Simulation summary

When Mo₃Ag (space group Pm3̄m) is calculated with EAM (force field), the lowest zone-center optical phonon frequency (negative if imaginary) is 130.8 cm-1.
We ran DFT (r2SCAN) on hexagonal-diamond Ge (space group P63/mmc) and found that its lowest zone-center optical phonon frequency (negative if imaginary) is 54.18 cm-1.
When Al₃As₂Sb (space group Imm2) (-1% [010] uniaxial strain) is calculated with MACE-MPA-0 (machine-learned potential), the lowest zone-center optical phonon frequency (negative if imaginary) is 78.87 cm-1.
When ZB InAs ((001) plane strained biaxially by +1%) is calculated with PET-OMat-S (machine-learned potential), the lowest zone-center optical phonon frequency (negative if imaginary) is 195.6 cm-1.
We ran SevenNet-0 (machine-learned potential) on hexagonal close-packed Ir ((0001) plane strained biaxially by -2%) and found that its lowest zone-center optical phonon frequency (negative if imaginary) is 56.38 cm-1.
When CaMgPBr (space group R3m) is calculated with MACE-MPA-0+D3(BJ) (machine-learned potential), the lowest zone-center optical phonon frequency (negative if imaginary) is 81.03 cm-1.
We ran PET-MAD-S 1.6 (machine-learned potential) on Zn5HgSe2Te4 (space group P3m1) and found that its lowest zone-center optical phonon frequency (negative if imaginary) is 21.78 cm-1.
We ran MACE-MPA-0+D3(BJ) (machine-learned potential) on brucite MgH2O2 (space group P-3m1) (+6.75% shear strain between [0001] and [1-100]) and found that its lowest zone-center optical phonon frequency (negative if imaginary) is 275.7 cm-1.
We ran SevenNet-0 (machine-learned potential) on ZrSnSi₂O₈ (space group Immm) and found that its lowest zone-center optical phonon frequency (negative if imaginary) is 63.83 cm-1.
We ran DFT-PBE on CuInSn₂P₄ (space group I4̄) and found that its lowest zone-center optical phonon frequency (negative if imaginary) is 81.72 cm-1.
When ordered Ta₀.₅Nb₀.₅P (space group Pc) ((001) plane strained biaxially by -2%) is calculated with DFT-PBEsol, the lowest zone-center optical phonon frequency (negative if imaginary) is 141.6 cm-1.
We ran MACE-MPA-0+D3(BJ) (machine-learned potential) on LiAgO (space group I4/mmm) and found that its lowest zone-center optical phonon frequency (negative if imaginary) is 71.06 cm-1.
We ran MACE-MPA-0 (machine-learned potential) on LiCo₆B₄ (space group P6̄m2) and found that its lowest zone-center optical phonon frequency (negative if imaginary) is 134.0 cm-1.
We ran DFT-PBEsol on TiNbSi2 (space group R-3m) and found that its lowest zone-center optical phonon frequency (negative if imaginary) is 195.5 cm-1.
We ran DFT (r2SCAN) on a sheet of YZrCl2 (+3.6% biaxial strain in its plane) and found that its lowest zone-center optical phonon frequency (negative if imaginary) is 78.02 cm-1.
When Th₂Sn (space group I4/mcm) is calculated with DFT-PBEsol, the lowest zone-center optical phonon frequency (negative if imaginary) is 67.02 cm-1.
When antifluorite Rb₂S (external pressure of 6 GPa) is calculated with DFT-PBE, the lowest zone-center optical phonon frequency (negative if imaginary) is 107.7 cm-1 and the average electronic part of the relative permittivity is 3.362.
We ran DFT (LDA) on Pb₂Au (space group I4/mcm) and found that its lowest zone-center optical phonon frequency (negative if imaginary) is 38.57 cm-1.
When Pb₂Bi₂Te₅ (space group P3̄m1) is calculated with rVV10, the lowest zone-center optical phonon frequency (negative if imaginary) is 23.84 cm-1.
When HfC (space group P6₃mc) ((0001) plane strained biaxially by -0.5%) is calculated with DFT-PBE, the lowest zone-center optical phonon frequency (negative if imaginary) is 68.99 cm-1.
When SnSi₃CGe₃ (space group Amm2) is calculated with PET-OMat-S (machine-learned potential), the lowest zone-center optical phonon frequency (negative if imaginary) is 44.79 cm-1.
When an ultrathin sheet of GeSSe is calculated with MACE-MPA-0 (machine-learned potential), the lowest zone-center optical phonon frequency (negative if imaginary) is 123.1 cm-1.
We ran SCC-DFTB (tight binding) on 2H-Ag ((0001) plane strained biaxially by -0.75%) and found that its lowest zone-center optical phonon frequency (negative if imaginary) is 39.31 cm-1.
We ran MACE-MPA-0 (machine-learned potential) on ordered Hf₀.₅Zr₀.₅Si₂ (space group P2/c) and found that its lowest zone-center optical phonon frequency (negative if imaginary) is 95.48 cm-1.